Calculated properties

Si dangling bond back-bonded to three N atoms near the interface of Si3N4 on the polar faces of Al0.25Ga0.75N, 5.1 Å into the amorphous Si3N4 from interface 2, the N face, (000-1), of Al0.25Ga0.75N against Si3N4, total charge 0, reaction: Si• + H2 → Si-H + H; r2SCAN (remark: one path at one site in one model; only H's modes are counted; not checked against measurements); zero-point correction to the forward barrier (with hydrogen): -0.133 eV; zero-point correction to the forward barrier (with deuterium): -0.094 eV; zero-point correction to the reverse barrier (with hydrogen): -0.052 eV; zero-point correction to the reverse barrier (with deuterium): -0.037 eV; zero-point correction to the reaction energy (with hydrogen): -0.082 eV; zero-point correction to the reaction energy (with deuterium): -0.058 eV
Ru(0001) with a (2×2) overlayer of 0.25 ML O in hcp hollow sites, MoO2Cl2 adsorbed, 1.01 nm² of surface per supercell; optB88-vdW//r²SCAN+rVV10 (remark: not checked against measurements); molecular adsorption energy (negative if bound): -2.01 eV
wz-AlN:Mg,Ti with 8.33% Mg and 8.33% Ti as percentages of all cation sites, (0001)-oriented film at +3% biaxial strain, single Al40Mg4Ti4N48 special quasirandom structure; r²SCAN+rVV10; effective coordination number of Al: 4.0; mean bond length of Al: 1.916 Å; effective coordination number of Mg: 4.0; mean bond length of Mg: 2.080 Å; effective coordination number of Ti: 3.9; mean bond length of Ti: 1.948 Å
cubic CeO2, Si_Ce defect; DD-RSH-CAM (remark: r2SCAN misplaces the host's 4f levels); transition level above valence band (+4/+3): 1.35 eV; transition level below conduction band (+4/+3): 3.78 eV; transition level above valence band (+3/0): 1.81 eV; transition level below conduction band (+3/0): 3.33 eV
free pair of neutral argon and zinc atoms, spin treatment: unrestricted, state: lowest found; scalar-relativistic r²SCAN; expectation value of S² (1.1 Å apart): 0.00; expectation value of S² (1.2 Å apart): 0.00; expectation value of S² (1.3 Å apart): 0.00; expectation value of S² (1.4 Å apart): 0.00; expectation value of S² (1.5 Å apart): 0.00; expectation value of S² (1.6 Å apart): 0.00
non-crystalline InGaZnO4, O atom (bonded to 1 In and 3 Zn; 3.12 Å from the defect) at an O vacancy (charge +2; the missing O was bonded to 1 Ga and 3 Zn; nearest metals Zn at 2.1 Å, Zn at 2.6 Å, Zn at 2.7 Å, Ga at 2.9 Å and In at 3.5 Å); LAK on r²SCAN geometries (remark: such values missed their lab check; a learned potential made the glass); quadrupole coupling C_Q of ¹⁷O: -1.62 MHz
amorphous In-Ga-Zn-O (In:Ga:Zn = 3:2:1), In atom (bonded to 5 O; to 6 O without the defect; 3.15 Å from the defect) at an O vacancy holding two H (charge +2; as one H on metal and a hydroxyl; the missing O was bonded to 2 In, 1 Ga and 1 Zn; nearest metals Ga at 1.9 Å, Zn at 2.4 Å, In at 2.7 Å, In at 3.0 Å and In at 3.7 Å); r2SCAN (remark: not checked against measurements; a learned potential made the glass; without the cell's charged background, about 0.2 eV higher per unit of positive charge; with the core hole its sign may differ); initial-state In 1s binding-energy shift (relative to its element's mean in the defect-free film): 0.51 eV; initial-state In 1s binding-energy shift (relative to the same atom without the defect): 0.42 eV
AlCl3 bound to hydroxylated monoclinic HfO2(001), areal density of bridging OH 7.6/nm², molecular adsorption, coverage 0.95 nm⁻²; RPBE-D3//r²SCAN+rVV10 (remark: not checked against measurements; at best metastable, as a reacted form is lower in r2SCAN+rVV10); adsorption energy (against half a free Al2Cl6 molecule): -1.72 eV
polar orthorhombic (Pca21) ZrO2, (011)-oriented film, +3% biaxial strain; r²SCAN+rVV10; mean Bader charge of Zr: 2.69 e; mean Bader charge of O: -1.35 e
(2×1)-reconstructed Si(100) carrying one Cl on every dimer atom, etch step (*Si)2(*SiCl)SiCl + H(g) → (*Si)2SiHCl + *SiCl• (H• breaking the Si-Si dimer bond), periodic surface cell, 1.18 nm² in area; HSE06-D3(BJ)//r²SCAN+rVV10 with a ωB97M-V cluster correction (remark: not checked against measurements); adsorption energy before reaction (negative if bound): 0.02 eV; reaction energy (from the separated reactants to the product): -1.28 eV
Hf0.5Zr0.5O2:Er (Pca2₁, 6.25% cation-site substitution, 1.56% of O sites vacant for charge balance), (001) film with εxx = εyy = -2% in the film plane, one quasirandom Hf15Zr15Er2O63 supercell, monodomain, index 1 for the long axis, index 3 for the polarization direction relative to fluorite; LDA (remark: not checked against measurements); elastic constant C44: 87 GPa; elastic constant C55: 92 GPa; elastic constant C66: 135 GPa
pristine Ir(111), Si atom (in Cl2Si; bonded to 2 Cl, and to 3 Ir of the surface) of reacted SiH2Cl2 (split into Cl2Si (on Ir) and 2 × H (on Ir)), surface coverage 0.98 nm⁻²; RPBE ΔSCF on r²SCAN+rVV10 geometries (remark: not checked against measurements; other products may be lower); core-level Si 2p3/2 binding-energy shift (relative to Si bonded to 2 H and 2 Cl in gaseous SiH2Cl2, after adding the adsorbate-free surface's work function): -2.70 eV
gas-phase dissociative electron attachment e⁻ + AlHMe2 → AlMe2 + H⁻; ωB97M-V//ωB97X-D3(BJ) (remark: not checked against measurements); thermochemical threshold energy at 0 K: 2.93 eV
Ga3≡N• dangling bond near the Si3N4/polar GaN interfaces, 0.9 Å into the GaN from interface 2, the N face, (000-1), of GaN against Si3N4, total charge 0, reaction: N-H + H′2 → N-H′ + HH′; HISS (remark: one path at one site in one model; more than one step, with one saddle converged; not checked against measurements); energy of the transition state relative to the neutral passivated site alone and H2 in the gas: 2.45 eV
C interstitial at the (112)[1-10] symmetric tilt GB in C11b WSi2, one solute per 0.82 nm² of boundary area; RPBE (remark: not checked against measurements); segregation energy from an interstitial site in bulk WSi2 (negative if bound) (most stable site): -2.09 eV
interstitial O at the asymmetric 48.9° grain boundary (1 -4 0)/(-10 -2 7) (Σ51) in bcc Mo, site ranked 76 of 121 from the most stable by a learned potential, 0.81 solute atoms per nm²; r2SCAN (remark: not checked against measurements; the solute changed the boundary's structure); segregation energy from its most stable site in bulk Mo (negative if bound): -1.56 eV
amorphous SiO2 with 4.1 OH per nm², etch step (*O)2SiF2 + HF(g) + H2O(g) → (*O)SiF3 + *OH + H2O(g) (HF breaking the Si-O back bond, with H2O as the proton's relay; once the site has reacted with 1 HF), at a site where one Si atom starts bonded to F at 1.57, F at 1.57, O at 1.61, O at 1.61 Å, 1.45 nm² cell; r²SCAN+rVV10 (remark: one patch of a glass that a learned potential made; one site of one small amorphous model; the surface is metastable, as it has a lower form); length of the new Si-F bond in the product: 1.58 Å; length of the new O-H bond in the product: 0.96 Å
bare Cu(111) surface, reaction Zr(NMe2)4 → Zr(NMe2)3* + NMe2* (Zr(NMe2)4 = tetrakis(dimethylamido)zirconium) at a full inhibitor layer of acetylacetone (enol) (bound by Hacac → C5H7O2* + ½ H2; 2.7 per nm²), 1.48 nm² of surface per supercell; optB88-vdW//r²SCAN+rVV10 (remark: not checked against measurements; a higher saddle may lie on the way; from a constrained structure, not a true saddle; the inhibitors move aside, over an unknown barrier); transition-state energy (relative to the separated reactants): 0.02 eV; activation barrier (from the adsorbed state): 0.92 eV; shift of the transition-state energy by the inhibitor (inhibited less uninhibited surface, each at its best site): 1.10 eV
saddle point for the gas-phase CrO2Cl2 + NH3 → CrO(NH2)(OH)Cl2 addition, singlet PES; ωB97X-D3(BJ); H-N distance (breaking bond): 1.45 Å; H-N Mayer bond order (breaking bond): 0.26; Cr-N distance (forming bond): 2.05 Å; Cr-N Mayer bond order (forming bond): 0.94; H-O distance (forming bond): 1.09 Å; H-O Mayer bond order (forming bond): 0.65
rutile SnO2 in P42/mnm, F on O's site next to a vacancy of Sn, in its lowest form at each charge; DD-r²SCAN (remark: the supercell may bias an open shell's anisotropy; not checked against measurements); lowest principal value of the elastic dipole (positive if it expands the crystal) (charge -2, Fermi level at the valence band top): 3.2 eV; middle principal value of the elastic dipole (positive if it expands the crystal) (charge -2, Fermi level at the valence band top): 6.7 eV; highest principal value of the elastic dipole (positive if it expands the crystal) (charge -2, Fermi level at the valence band top): 17.5 eV
gaseous S2Cl2, name: disulfur dichloride; r²SCAN-D4//ωB97X-D3(BJ); adiabatic ionization energy: 9.24 eV
wurtzite GaN with 41.7% Lu on the cation sublattice, zero stress, one Ga28Lu20N48 special quasirandom structure (SQS), single-domain; r²SCAN+rVV10 (remark: this method missed its lab check); piezoelectric constant d33: 19.6 pm/V; piezoelectric constant d31: -8.0 pm/V; piezoelectric constant d15: -4.1 pm/V; piezoelectric constant d33,f of a clamped film (along c): 9.53 pm/V
β-Si3N4(0001) terminated by 6.0 NH2 and 6.0 NH per nm², after substitution of 0.7 NH2 per nm² by F, periodic surface cell, 1.50 nm² in area; r²SCAN+rVV10; mean Bader charge before the modification (surface Si bonded to 1 F of the added atoms): 3.22 e; mean Bader charge after the modification (surface Si bonded to 1 F of the added atoms): 3.26 e; mean length of the intact back bonds to N before the modification (surface Si bonded to 1 F of the added atoms): 1.723 Å; mean length of the intact back bonds to N after the modification (surface Si bonded to 1 F of the added atoms): 1.708 Å
held-flat layered hexagonal Al0.75Sc0.25N with O on the anion sublattice (12.5% of sites) and compensating vacancies on the cation sublattice (4.17% of sites), 0 GPa, Al34Sc12N42O6 quasirandom supercell, single configuration; HSE06 on r²SCAN+rVV10 geometries (remark: this method missed its lab check); computed band gap (counting any defect levels): 3.4 eV
amorphous In-Ga-Zn oxide (In:Ga:Zn = 1:2:1), O atom (bonded to 1 In, 1 Ga and 2 Zn; to 1 In, 1 Ga and 1 Zn without the defect; 2.83 Å from the defect) at an O vacancy holding one H (charge -1; as H on metal; the missing O was bonded to 3 In and 1 Ga; nearest metals Ga at 2.3 Å, In at 2.3 Å, In at 2.4 Å, In at 2.5 Å and Zn at 3.1 Å); HSE06 on r²SCAN geometries (remark: such values missed their lab check; a learned potential made the glass; it may ionize in a larger cell; metals trap two of the electrons, and in HSE06 such forms are almost never as stable as charge +1; includes a lasting rearrangement of the glass); quadrupole coupling C_Q of ¹⁷O: 3.01 MHz
near-interface Si DB (three Si back bonds) with extra F in HfO2/Si(001), 0.7 Å from the bottom HfO2/Si(001) interface (interface 2), on the Si side; r2SCAN (remark: one site in one model; the site was built around H, so may be tight; a lower structure may be missing; the passivant also bonds to other atoms; not checked against measurements); binding energy (positive if bound) relative to interstitial F 7.9 Å into the Si (Fermi level at the VBM of Si): 2.82 eV; binding energy (positive if bound) relative to interstitial F 7.9 Å into the Si (Fermi level at mid-gap of Si): 2.82 eV; binding energy (positive if bound) relative to interstitial F 7.9 Å into the Si (Fermi level at the CBM of Si): 2.55 eV
vapor-phase conversion of ZrCl4 and SiH2Cl2 into ZrHCl3 and SiHCl3 by exchange of ligands; r²SCAN-D4//ωB97X-D3(BJ) (remark: not checked against measurements; the saddle lies below the separated products; a lower saddle may exist); activation enthalpy at 298 K (from separated reactants, singlet path): 96.0 kJ/mol
hydroxylated α-Al2O3(0001) surface with 15.3 bridging OH groups per nm², band of the bend of CH bonded to two C and Hf (mixed with the C-C stretch of CH bonded to two C and Hf; the 4th highest in wavenumber of 8 such; 3 modes per cell) at the reacting site after the step O-H* + Hf(MeCp)2Me(OMe) → O-Hf(MeCp)2(OMe)* + CH4, computational cell 1.4 nm² in area; r²SCAN+rVV10 (remark: such values missed their lab check in r2SCAN+rVV10; the product may have lower forms); harmonic wavenumber (intensity-weighted mean): 1073 cm-1
gas-phase dissociative ionization e⁻ + Te(NMe2)(OH) → Te(OH) + NMe2⁺ + 2 e⁻; r²SCAN-D4//ωB97X-D3(BJ) (remark: not checked against measurements; a ground state's spin is unsure; the ion is taken intact, though it has a lower isomer); thermochemical threshold energy at 0 K: 10.38 eV
an O vacancy in amorphous In-Ga-Zn oxide (In:Ga:Zn = 10:1:1), mean over samples; HSE06 (relaxed in HSE06) + transition-state theory with r²SCAN prefactors (remark: a learned potential made the glass; not checked against measurements); activation energy of the defect's diffusivity (charge +2, 100 to 400 °C): 1.28 eV
the gas-phase dissociation AlH(SMe)⁺ → AlH⁺ + SMe; ωB97M-V//ωB97X-D3(BJ) (remark: not checked against measurements); dissociation energy at 0 K: 3.64 eV
gas-phase reaction cyclo[C(CH2CH3)(SiCl3)CHCHCHCH] → EtCp + SiCl3; a collision-limit estimate on CCSD(T)//PBE0-D3(BJ) with Lindemann falloff (remark: not checked against measurements); log10 of an upper bound on the rate constant in s⁻¹ (300 °C, in 100 Pa of N2): -7.7